Crystal & Space group & Method & Mean ε2 of the transitions between bands from 800 to 2500 nm & Mean absorption of a small sphere in water from 700 to 1350 nm [μm² per μm³] & Mean absorption of a small sphere in water from 400 to 700 nm [μm² per μm³] \\
\hline
MnVS3 & P2_1/m & r2SCAN meta-GGA & 12.6 & 6.2 & 13.0 \\
La3Te2S & P-3m1 & r2SCAN+rVV10 & 14.0 & 21.0 & 21.7 \\
Ca2Rh12Sb7 & P-6 & r2SCAN meta-GGA & 34.7 & 4.9 & 17.5 \\
BaY2O2 & I4/mmm & r2SCAN+rVV10 & 16.8 & 19.3 & 34.7 \\
ScIr3B2 & P6/mmm & r2SCAN meta-GGA & 13.6 & 3.7 & 10.4 \\
ErFe2Al & Pmma & r2SCAN meta-GGA & 38.4 & 5.3 & 15.1 \\
ordered AuIn0.5Ga0.5 & Pmmn & r2SCAN meta-GGA & 32.5 & 3.5 & 9.5 \\
LaPd5 & P6/mmm & r2SCAN meta-GGA & 30.7 & 4.7 & 15.0 \\
Fe2Co3Ga & P-3m1 & r2SCAN meta-GGA & 16.9 & 5.6 & 13.0 \\
Ti2NbSn & P4_2/mmc & r2SCAN meta-GGA & 42.8 & 4.99 & 14.2 \\
Bi2Ga2Te5 & P-3m1 & r2SCAN meta-GGA & 27.0 & 2.4 & 9.0 \\
SrCaPd & P2_1/c & r2SCAN meta-GGA & 32.2 & 7.2 & 40.5 \\
TmAu2 & I4/mmm & r2SCAN meta-GGA & 10.4 & 7.1 & 18.3 \\
Zr2Se & Pnnm & r2SCAN+rVV10 & 35.5 & 4.9 & 14.6 \\
praseodymium monosilicide & Pnma & r2SCAN meta-GGA & 18.0 & 5.6 & 12.8 \\
La2YIr & Pnma & r2SCAN meta-GGA & 47.8 & 5.2 & 18.9 \\